Computed values

Compound & Theory & Remark & Formation energy by the RPA [eV per atom] \\
\hline
inverse Heusler Fe2CoGa & the RPA on formation and cohesion (on r2SCAN's orbitals) & from ferromagnetic hcp Co & -0.199 \\